Computed values

scalar-relativistic r²SCAN run on an isolated pair of neutral Mg and Sc atoms, lowest electronic state found, spin-unrestricted finished: net number of unpaired spins (1 Å apart) = 3, net number of unpaired spins (1.1 Å apart) = 3, net number of unpaired spins (1.2 Å apart) = 3, net number of unpaired spins (1.3 Å apart) = 3, net number of unpaired spins (1.4 Å apart) = 3, net number of unpaired spins (1.5 Å apart) = 3